| compound | symmetry | case | method | CBM effective mass [m0] |
|---|---|---|---|---|
| BaSrNBr | R3m, No. 160 | under uniaxial strain of +1.2% in the [0001] direction | DFT (PBEsol) | 0.59 |
| orthorhombic SnSe | Pnma, No. 62 | [001]–[100] shear strain: +0.75% | rev-vdW-DF2 | 0.15 |